CaNi₃Sc₂ [P4/mmm, tetragonal] was studied in HSE12s, where its bulk elastic modulus equals 76 GPa.

CrO₈Sn₂Ti [Immm, orthorhombic] was studied in DFT (PBEsol), where its bulk elastic modulus equals 215 GPa.

Within PET-OMat-S (machine-learned potential), AuSnBi [F-43m] is found to have a bulk elastic modulus of 70 GPa.

AgAlAsAuS₄ [P1, triclinic] was studied in MACE-MPA-0+D3(BJ) (machine-learned potential), where its bulk elastic modulus equals 42 GPa.

Within PET-OMat-S+D3(BJ) (machine-learned potential), Al3AsSb2 [Pmm2] is found to have a bulk elastic modulus of 60 GPa.

Ge₃MoSiW [Cm, monoclinic] was studied in DFT (PBEsol), where its bulk elastic modulus equals 195 GPa.

Within PET-OMat-S (machine-learned potential), Al₂As₂GaP [Immm, orthorhombic] is found to have a bulk elastic modulus of 80 GPa.

Within DFT (r2SCAN), CCdN₂ [C2/m, monoclinic] is found to have a bulk elastic modulus of 99 GPa.

Al₃Ba₂Ge [P-6m2, hexagonal] was studied in DFT (PBEsol), where its bulk elastic modulus equals 42 GPa.

Ca2Ag2Al [Immm] was studied in PET-OMAD-S (machine-learned potential), where its bulk elastic modulus equals 51 GPa.

Within DFT (r2SCAN), Ga₅Ti₂Zn [Cmmm, orthorhombic] is found to have a bulk elastic modulus of 112 GPa.

Within DFT (PBEsol), Cu₂Li₂S₄Ti [I-42m, tetragonal] is found to have a bulk elastic modulus of 46 GPa.